Simulation summary

amorphous Ga2O3, O atom (neighbours Ga at 1.87 Å (which has 4 O), Ga at 1.91 Å (4 O), Ga at 1.94 Å (4 O); 2.06 Å from the defect) at an O vacancy (charge +2; the missing O was bonded to 3 Ga; nearest metals Ga at 1.9 Å, Ga at 2.0 Å, Ga at 2.1 Å, Ga at 2.7 Å and Ga at 2.9 Å)
functional: HSE06 ΔSCF on r²SCAN geometries
remark: not checked against measurements; a learned potential made the glass; without the cell's charged background, about 0.2 eV higher per unit of positive charge
O 1s core-level binding energy shift relative to the O average in the defect-free film: 0.83 eV

amorphous InGaZnO₄ generated with a cooling rate of 270 K/ps, O atom (neighbours Zn at 2.00 Å (which has 4 O), In at 2.10 Å (6 O), In at 2.22 Å (6 O), In at 2.22 Å (6 O)), defect-free, melt-quenched sample 6
functional: HSE06 ΔSCF on r²SCAN geometries
remark: not checked against measurements; a learned potential made the glass
O 1s core-level binding energy shift relative to the O average in the defect-free film: -0.37 eV

Si(100)-(2×1), with one H on each dimer atom, O atom (in CO2; bonded to C) of reacted CO2 (inserted into a surface Si-Si bond), coverage 0.85 per nm²
functional: HSE06 ΔSCF on r²SCAN+rVV10 geometries
remark: not checked against measurements; other products may be lower; less sure, as electrons probably drifted into a level that the hole pulls down
O 1s core-level shift with respect to C-bound O in gaseous CO₂: -5.76 eV

α-cristobalite SiO2(101) with 4.9 single silanols per nm², O atom (in C6H15HfO3; bonded to C and Hf; one of 3 alike) of the adsorbed product of the step O-H* + Hf(OEt)4 → O-Hf(OEt)3* + EtOH, coverage 0.61 per nm²
functional: HSE06 ΔSCF on r²SCAN+rVV10 geometries
remark: not checked against measurements; the product may have lower forms
core-level O 1s binding-energy shift (relative to O bonded to C and Hf in gaseous Hf(OEt)4): 0.05 eV

baddeleyite-type hafnium oxide, N–Si complex (Nᵢ–Si(Hf)), charge -1, on the O site with 4 Hf at 2.14 to 2.25 Å, atom: O with 1 N at 1.45 Å and 2 Hf at 2.06 to 2.09 Å, 1.5 Å from the defect
functional: PBEsol ΔSCF on r²SCAN geometries
remark: such values missed their lab check
O 1s core-level shift relative to the same site in the perfect crystal: 0.63 eV
O 1s core-level binding energy shift relative to the average over O sites in the perfect crystal: 0.87 eV

In-Ga-Zn oxide (amorphous, 3:1:2 metal atomic ratio), O atom (neighbours Ga at 1.90 Å (which has 4 O), Zn at 2.11 Å (4 O), In at 2.25 Å (5 O), In at 2.26 Å (6 O); 2.52 Å from the defect) at an O vacancy holding one H (charge -1; as H on metal; the missing O was bonded to 2 In, 1 Ga and 1 Zn; nearest metals Zn at 1.9 Å, Ga at 2.0 Å, In at 2.1 Å, In at 2.4 Å and Ga at 3.4 Å)
functional: HSE06 ΔSCF on r²SCAN geometries
remark: not checked against measurements; a learned potential made the glass; it may ionize in a larger cell; metals trap two of the electrons, and in HSE06 such forms are almost never as stable as charge +1; without the cell's charged background, about 0.2 eV higher per unit of positive charge
O 1s core-level binding energy shift relative to the O average in the defect-free film: 0.71 eV

O-enriched TiN(001)/monoclinic HfO₂(010)/TiN(001) heterostructure (O excess of 3.7 nm⁻²), O atom (bonded to 4 Hf at 2.05 to 2.22 Å; 2.6 Å from the defect's centre; 4.5 Å into the monoclinic HfO2(010) from the electrode's outer plane) at interstitial O (2.0 Å into the monoclinic HfO2(010) from the electrode's outer plane) in a stack
functional: r²SCAN ΔSCF
remark: atoms' shifts narrowly missed their lab check; one small model of the interface; includes a wider rearrangement of the stack
O 1s CLS vs. the same atom with the defect absent: 0.33 eV

wurtzite zinc oxide [P6₃mc], Zn self-interstitial, charge +2, atom: O with 5 Zn at 2.03 to 2.14 Å, 2.0 Å from the defect
functional: r²SCAN ΔSCF
remark: such values missed their lab check
O 1s BE shift vs. pristine crystal: 1.10 eV
initial-state term of ΔEB(O 1s) (defective minus perfect crystal): 1.32 eV
final-state contribution to the O 1s core-level shift relative to the perfect crystal: -0.22 eV

Ru(0001) surface with a monolayer of hydrogen adsorbed at fcc hollow sites, O atom (bonded to C) of intact adsorbed CO, areal coverage of 0.99 per square nanometer
functional: RPBE ΔSCF on r²SCAN+rVV10 geometries
remark: not checked against measurements
O 1s CLS vs. C-bonded O in gas-phase CO (WF of the adsorbate-free surface added): -5.39 eV

a-Al₂O₃/SnO(001), O atom (bonded to 4 Al at 1.81 to 2.03 Å; 3.6 Å into the amorphous Al2O3 from the interface) in a stack
functional: r²SCAN ΔSCF on HSE06+D3(BJ) geometries
remark: atoms' shifts narrowly missed their lab check; one small model of the interface; includes this model's interface dipole
oxygen 1s binding energy minus its average over the interior of the SnO: 2.28 eV

In-Ga-Zn oxide (amorphous, 1:1:4 metal atomic ratio), O atom (neighbours Ga at 1.86 Å (which has 4 O), Ga at 1.87 Å (4 O), Zn at 1.89 Å (4 O)), defect-free, melt-quenched sample 3
functional: LAK ΔSCF on r²SCAN geometries
remark: not checked against measurements; a learned potential made the glass
O 1s core-level binding energy shift relative to the O average in the defect-free film: 0.80 eV

In-Ga-Zn oxide (amorphous, 4:2:3 metal atomic ratio), O atom (neighbours Zn at 1.95 Å (which has 5 O), In at 2.04 Å (5 O), In at 2.12 Å (6 O); 2.78 Å from the defect) at an O vacancy (charge 0; the missing O was bonded to 4 In; nearest metals In at 2.2 Å, In at 2.2 Å, In at 2.4 Å, In at 2.4 Å and In at 3.1 Å)
functional: r²SCAN ΔSCF
remark: not checked against measurements; a learned potential made the glass
O 1s core-level binding energy shift relative to the O average in the defect-free film: -0.89 eV

lanthanum-doped HfO₂/SiO₂ on (001) silicon, O atom (bonded to 2 Hf at 2.00 to 2.07 Å and 1 La at 2.46 Å; 0.2 Å into the amorphous HfO2 from the SiO2/HfO2 interface nearest the channel's lower face) in a stack
functional: r²SCAN ΔSCF on HSE06 geometries
remark: atoms' shifts narrowly missed their lab check; one small model of the interface; includes this model's interface dipole
O 1s core-level shift relative to the mean binding energy inside the amorphous SiO₂ on the channel's top face: -2.29 eV

In-Ga-Zn oxide (amorphous, 2:1:1 metal atomic ratio), O atom (neighbours Zn at 1.95 Å (which has 4 O), In at 2.03 Å (6 O), In at 2.06 Å (5 O); 2.58 Å from the defect) at interstitial H (charge -1; as H on metal; nearest metals Ga at 1.6 Å, In at 2.1 Å, Ga at 2.9 Å, Ga at 3.3 Å and Ga at 3.7 Å)
functional: r²SCAN ΔSCF
remark: not checked against measurements; a learned potential made the glass; usually not the lowest form at this charge; includes a lasting rearrangement of the glass; without the cell's charged background, about 0.2 eV higher per unit of positive charge
O 1s core-level binding energy shift relative to the O average in the defect-free film: -0.54 eV

monoclinic ZrO2 [P21/c], F on O's site next to a vacancy of Zr, charge -3, on the O site with 3 Zr at 2.05 to 2.16 Å, atom: O with 3 Zr at 2.04 to 2.17 Å, 2.5 Å from the defect
functional: HSE06 ΔSCF on r²SCAN geometries
remark: such values missed their lab check
O 1s core-level shift relative to the same site in the perfect crystal: -1.30 eV
O 1s core-level binding energy shift relative to the average over O sites in the perfect crystal: -1.05 eV

a-InGaO (In:Ga = 1:2), O atom (neighbours Ga at 1.86 Å (which has 5 O), In at 2.01 Å (5 O), In at 2.21 Å (5 O)), defect-free, melt-quenched sample 2
functional: HSE06 ΔSCF on r²SCAN geometries
remark: not checked against measurements; a learned potential made the glass
O 1s core-level binding energy shift relative to the O average in the defect-free film: -0.31 eV

amorphous In-Zn oxide (In:Zn = 1:5), O atom (of a hydroxyl; neighbours Zn at 1.99 Å (which has 4 O), Zn at 2.04 Å (4 O), Zn at 2.10 Å (5 O); H at 0.966 Å; 0.97 Å from the defect) at interstitial H (charge +1; as a hydroxyl; nearest metals Zn at 2.3 Å, Zn at 2.4 Å, Zn at 2.4 Å, Zn at 2.5 Å and Zn at 2.9 Å)
functional: r²SCAN ΔSCF
remark: a learned potential made the glass; includes a lasting rearrangement of the glass; without the cell's charged background, about 0.2 eV higher per unit of positive charge
O 1s core-level binding energy shift relative to the O average in the defect-free film: 1.70 eV

amorphous In-Ga-Zn oxide (In:Ga:Zn = 4:1:1), O atom (of a hydroxyl; neighbours Ga at 1.99 Å (which has 5 O), In at 2.23 Å (6 O); H at 0.992 Å; 0.99 Å from the defect) at interstitial H (charge -1; as a hydroxyl; nearest metals Ga at 2.5 Å, In at 2.6 Å, In at 2.7 Å, Ga at 2.8 Å and In at 3.1 Å)
functional: HSE06 ΔSCF on r²SCAN geometries
remark: a learned potential made the glass; metals trap two of the electrons, and in HSE06 such forms are almost never as stable as charge +1; includes a lasting rearrangement of the glass; without the cell's charged background, about 0.2 eV higher per unit of positive charge
O 1s core-level binding energy shift relative to the O average in the defect-free film: 0.69 eV

N-incorporated SiO₂ on Si(110), O atom (bonded to 2 Si at 1.61 to 1.64 Å with an angle of 161°; 3.1 Å from the defect's centre; 0.7 Å into the amorphous SiO2 from the interface) at a Si dangling bond (backed by three Si, a centre of the Pb family) (charge 0; spin moment 1 μB; 0.8 Å into the Si from the interface) in a stack
functional: PBEsol ΔSCF on HSE06 geometries
remark: atoms' shifts narrowly missed their lab check; one small model of the interface; the mean of any spin-split line
O 1s CLS vs. the same atom with the defect absent: -0.02 eV

pristine α-Al₂O₃(0001), O atom (in C2F3O2; bonded to C, and to Al of the surface) of reacted CF3COOH (split into C2F3O2 (on Al) and H (on O)), areal coverage of 0.73 per square nanometer
functional: r²SCAN ΔSCF on r²SCAN+rVV10 geometries
remark: not checked against measurements; other products may be lower
O 1s core-level shift with respect to C-bound O in gaseous CF₃COOH: -1.75 eV
initial-state component of the O 1s binding energy shift with respect to O bound to C in gaseous CF₃COOH: -0.43 eV
final-state component ΔE_final of the O 1s shift from O bonded to C in CF₃COOH gas: -1.32 eV

In-Ga-Zn oxide (amorphous, 1:3:2 metal atomic ratio), O atom (neighbours Ga at 1.93 Å (which has 4 O), Ga at 1.96 Å (4 O), Ga at 1.99 Å (4 O), In at 2.44 Å (4 O); 2.37 Å from the defect) at an O vacancy holding two H (charge 0; as two H on metals; the missing O was bonded to 2 In and 1 Ga; nearest metals In at 1.8 Å, Ga at 1.8 Å, In at 2.3 Å, Ga at 3.1 Å and Ga at 3.2 Å)
functional: LAK ΔSCF on r²SCAN geometries
remark: not checked against measurements; a learned potential made the glass
O 1s core-level binding energy shift relative to the O average in the defect-free film: 0.42 eV

In-Ga-Zn oxide (amorphous, 3:1:1 metal atomic ratio), O atom (of a hydroxyl; neighbours In at 2.13 Å (which has 6 O), In at 2.35 Å (6 O), In at 2.63 Å (6 O); H at 0.991 Å; 0.99 Å from the defect) at an O vacancy holding two H (charge +2; as one H on metal and a hydroxyl; the missing O was bonded to 3 In; nearest metals In at 1.8 Å, In at 2.5 Å, In at 2.7 Å, Zn at 3.3 Å and In at 3.5 Å)
functional: r²SCAN ΔSCF
remark: a learned potential made the glass; without the cell's charged background, about 0.2 eV higher per unit of positive charge
O 1s core-level binding energy shift relative to the O average in the defect-free film: 0.53 eV

In-Ga-Zn oxide (amorphous, 2:2:1 metal atomic ratio), O atom (neighbours Ga at 1.86 Å (which has 5 O), Ga at 1.88 Å (4 O), Zn at 2.13 Å (5 O)), defect-free, melt-quenched sample 2
functional: LAK ΔSCF on r²SCAN geometries
remark: not checked against measurements; a learned potential made the glass
O 1s core-level binding energy shift relative to the O average in the defect-free film: -0.59 eV

a-InZnO (In:Zn = 1:1), O atom (neighbours Zn at 1.93 Å (which has 4 O), In at 2.19 Å (4 O), In at 2.31 Å (6 O), In at 2.36 Å (7 O); 3.24 Å from the defect) at interstitial H (charge -1; as H on metal; nearest metals In at 1.8 Å, Zn at 2.3 Å, Zn at 2.7 Å, Zn at 2.9 Å and Zn at 3.0 Å)
functional: LAK ΔSCF on r²SCAN geometries
remark: not checked against measurements; a learned potential made the glass; usually not the lowest form at this charge; includes a lasting rearrangement of the glass; without the cell's charged background, about 0.2 eV higher per unit of positive charge
O 1s core-level binding energy shift relative to the O average in the defect-free film: -0.51 eV